Calculated properties

PdPtSbBi (P3m1) | PBE | lowest q = 0 optical phonon frequency ν_opt (minus sign if imaginary) 68.14 cm⁻¹
ZnMgTe2 (P-4m2) | HSE06@PBE | calculated direct band gap 2.245 eV